{"compound": "MgTi5Al2", "space_group": "Cmmm", "method": "PBEsol+SOC", "remark": "doubtful: it includes the strain energy of another functional's geometry", "E_mix (ref. Ti3Al and Mg3Al, both I4/mmm) [meV per atom]": 48.01}